Q: What does PBEsol give for Si: silicon with 2 B added and 3 Si removed, in charge state −1, structure 2e9eec?
A: The energy relative to the starting structure is -0.41 eV.

Q: What does PBEsol give for HfO2: polar orthorhombic HfO2 with 1 Al, 1 La and 1 O added, and 2 Hf removed, in charge state −2, structure 67f0de?
A: The energy relative to the starting structure is -0.24 eV.